Crystal & Space group & Case & Theory & Density of states within about 0.2 eV of the Fermi level [states/eV per atom] \\
\hline
rhombohedral Ba$_{4}$InZn$_{2}$ & R$\bar{3}$m, rhombohedral & (10$\bar{1}$1) surface, 9.8 Å slab & r2SCAN+SOC & 0.807 \\